Crystal; Case; Method; Closest Mg···Mg contact within the cluster [Å]; Shortest adsorbate–O(surface) distance [Å]; Hirshfeld net spin population N↑ − N↓ of the cluster [Bohr magnetons]; Adhesion energy from a single-point free-cluster reference at the supported geometry (positive if bound) [eV]
Mg_5 cluster on the clean MgO(100) surface; energetically preferred 3D or upright adsorption geometry; r²SCAN+rVV10; 2.90; 2.07; 0.0; 1.96